{"compound": "Al6Ni2Co3Rh(001)", "space_group": "C2/m, no. 12", "system": "12.2 Å film", "method": "HSE06", "remark": "doubtful", "work function [eV]": 4.8}
{"compound": "theta-tantalum(III) nitride(11-20)", "system": "7.3 Å film", "method": "r2SCAN", "work function [eV]": 4.6, "experimental value": "TaN (phase not stated): work function = 4.3 eV (film, approximate, gate metal)"}
{"compound": "Al2In(11-20)", "space_group": "P-3m1, no. 164", "system": "7.5 Å film", "method": "PBEsol", "work function [eV]": 4.0}
{"compound": "InAuMgCa", "system": "slab model of the (110) surface, about 12 Å thick (on the ordered crystal's own axes), with Zn for the outermost In", "method": "PBEsol", "work function [eV]": 3.8}
{"compound": "LaPtPdIn", "space_group": "P-6m2", "system": "(11-20) surface, 11.5 Å film", "method": "HSE06", "work function [eV]": 3.5}
{"compound": "ruthenium monosulfide", "system": "2D slab", "method": "WC", "remark": "doubtful", "work function [eV]": 4.7}
{"compound": "SnNi2Sb", "system": "slab model of the (010) surface, about 10 Å thick (on the ordered crystal's own axes), with Au for the outermost Sn", "method": "PBEsol", "work function [eV]": 4.8}
{"compound": "Ag4Zr", "system": "slab model of the (110) surface, about 14 Å thick ({210} on the underlying cubic axes), with Zn for the outermost Ag", "method": "vdW-DF-cx", "work function [eV]": 4.1}
{"compound": "AuCu3-type Pt3Tm(111)", "system": "4.7 Å film", "method": "PBEsol", "work function [eV]": 4.1}
{"compound": "B2 CuGd(110)", "system": "9.7 Å film", "method": "optPBE-vdW", "work function [eV]": 3.3}
{"compound": "Ga2Ni4La2Ca(010)", "space_group": "C2/m, no. 12", "system": "8.3 Å film", "method": "BEEF-vdW", "work function [eV]": 3.3}
{"compound": "WTa2C3(001)", "space_group": "I4/mmm, no. 139", "system": "13.2 Å film", "method": "HSE03", "remark": "doubtful", "work function [eV]": 3.8}
{"compound": "Al5Se8", "space_group": "F-43m", "system": "(001) surface, 15.6 Å film", "method": "HISS", "work function [eV]": 6.0}
{"compound": "NpS2(001)", "space_group": "P4/nmm, no. 129", "system": "22.4 Å film", "method": "LDA", "work function [eV]": 4.7}
{"compound": "Rh5Cr2", "system": "slab model of the (001) surface, about 10 Å thick ({11-23} on the underlying hexagonal axes), with Ni for the outermost Rh", "method": "PBEsol", "work function [eV]": 4.5}
{"compound": "PdFe2Ti3(110)", "space_group": "P4/mmm, no. 123", "system": "6.1 Å film", "method": "r2SCAN", "work function [eV]": 4.4}